[optB86b-vdW] trigonal Ti3C2N in P-3m1, no. 164: formation energy = -1.32 eV per atom
[DFT-HSE06] BaLaCl5 in C2/c: formation energy = -2.69 eV per atom
[DFT-PBEsol] triclinic ScAsS2 in P1, no. 1: formation energy = -1.22 eV per atom
[DFT-PBEsol] cubic chromium platinum gallium sulfide Cr4PtGaS8 in F-43m, no. 216: lowest optical phonon at the zone centre (negative if imaginary) = 84.46 cm⁻¹
[HISS] tetragonal Pb2SeTe in P4/nmm, no. 129, (001) biaxial strain, ε∥ = +2.4%, ε⊥ = 0 (remark: doubtful): energy relative to the unstrained cell = 13.80 meV/atom
[PBEsol+SOC] tetragonal lead cobalt copper oxide PbCoCu2O4 in P4/mmm, no. 123: calculated band gap = 0.00 eV
[DFT-HSE06] tetragonal rubidium beryllium oxide Rb2BeO2 in I4/mmm, no. 139, in the K2BeO2 lattice: calculated smallest direct gap = 4.454 eV
[DFT-r2SCAN] orthorhombic Hg4CdSe3Te2 in Imm2, no. 44, (001) biaxial strain, ε∥ = +1.6%, ε⊥ = 0: energy relative to the unstrained cell = 4.760 meV/atom, mean in-plane stress, positive in tension = 1.444 GPa
[SevenNet-l3i5 (machine-learned potential)] orthorhombic K4Br2IClF4 in Amm2, no. 38: formation energy = -1.90 eV per atom
[PBEsol+DMFT] MgFePt2 in P4/mmm, +0.5% biaxial strain in the (001) plane: calculated band gap = 0.00 eV
[optPBE-vdW] rhombohedral Sb4Se3 in R-3m, no. 166, uniaxially strained by +1% along [1-100]: energy relative to the unstrained cell = 0.471 meV/atom, uniaxial stress, positive in tension = 0.523 GPa
[DFT-PBEsol] tetragonal strontium scandium oxide Sr3Sc2O6 in I4/mmm, no. 139: bulk modulus = 112 GPa
[r²SCAN+D4] rhombohedral Al2Ga3N2Sb3 in R3m, no. 160: density of states within about 0.2 eV of the Fermi level = 0.202 states/eV per atom
[r²SCAN+D3(BJ)] trigonal Ge3Ga3Sb3Se2S in P31m, no. 157: hole mass (harmonic mean over directions) = 0.297 m_e, highest zone-centre vibration of the computed cell = 299.7 cm⁻¹, energy of mixing from GeGaSbSe and GeGaSbS in the P3m1 structure = -1.522 meV/atom
[PET-MAD-S 1.6 (machine-learned potential)] tetragonal lanthanum palladium zinc germanide LaPdZnGe2 in I-4m2, no. 119, -2% biaxial strain parallel to (110): lowest optical phonon at the zone centre (negative if imaginary) = 20.40 cm⁻¹
[DFT (LDA)] monoclinic barium iron cobalt oxide Ba4FeCoO6 in C2/m, no. 12 (remark: doubtful: it includes the strain energy of another functional's geometry): formation energy = -2.39 eV per atom
[SevenNet-l3i5 (machine-learned potential)] orthorhombic SiSn in Fmmm, no. 69: volume = 28.9 Å³ per atom
[DFT (LDA)] cubic iridium platinum silicide IrPtSi in F-43m, no. 216: density of states within about 0.2 eV of the Fermi level = 0.281 states/eV per atom, mean Fermi velocity = 10.98 10⁵ m/s, shear modulus (Hill average) = 101.8 GPa, Young's modulus (Hill average) = 271.7 GPa, elastic constant C11 = 508.7 GPa, elastic constant C12 = 156.7 GPa
[DFT-PBEsol] hexagonal cesium palladium hydride CsPdH3 in P6_3/mmc, no. 194: volume = 17.6 Å³ per atom
[DFT-HSE06] YAgO2 in C2/m: calculated smallest direct gap = 4.424 eV
[DFT-HSE06] PtCu3 in Pm-3m, +2% uniaxial strain along [110]: calculated band gap = 0.00 eV [experiment: unstrained PtCu3 (ordered L1_2, Pm-3m): band gap = 0 eV (metallic, no gap)]
[DFT-HSE06] RbAgPbF6 in P312, on the lattice of CsAgPbF6: calculated smallest direct gap = 3.484 eV
[DFT-r2SCAN] tetragonal tin silicide Sn3Si7 in I-4m2, no. 119, -0.5% biaxial strain parallel to (001): density of states within about 0.2 eV of the Fermi level = 0.116 states/eV per atom, energy relative to the unstrained cell = 0.498 meV/atom, mean in-plane stress, positive in tension = -0.678 GPa
[vdW-DF-cx] rhombohedral intermetallic NbAgCo3Ni in R3m, no. 160: net magnetic moment = 0.44 μB per atom
[DFT (LDA)] cubic intermetallic VRu3 in Pm-3m, no. 221: formation energy = -0.07 eV per atom
[PBEsol+SOC] trigonal intermetallic Mn2FeNi9 in P-3m1, no. 164: density of states within about 0.4 eV of the Fermi level = 0.968 states/eV per atom, largest spin moment on one atom = 3.246 μB, largest orbital moment on one atom, in size = 0.052 μB
[DFT-r2SCAN] trigonal Sr4B2O6BrCl in P3m1, no. 156: formation energy = -3.03 eV per atom
[SevenNet-0 (machine-learned potential)] tetragonal scandium titanium ruthenium nitride ScTi2RuN in I4/mcm, no. 140: volume = 14.8 Å³ per atom
[optB88-vdW] tetragonal intermetallic TiPd6In in P4/mmm, no. 123: density of states within about 0.2 eV of the Fermi level = 0.395 states/eV per atom
[DFT-HSE06] ScTiCu4In2 in P4/mmm: density of states within about 0.2 eV of the Fermi level = 0.241 states/eV per atom
[DFT-PBEsol] MgVRu2 in P4/mmm: elastic Debye temperature = 440.9 K
[DFT-PBEsol] hexagonal potassium mercury bismuth fluoride KHgBiF6 in P-6, no. 174: shear modulus (Hill average) = 20.82 GPa, Young's modulus (Hill average) = 57.05 GPa, Poisson's ratio (Hill average) = 0.370, longitudinal speed of sound in a polycrystal = 3.694 km/s, transverse speed of sound in a polycrystal = 1.679 km/s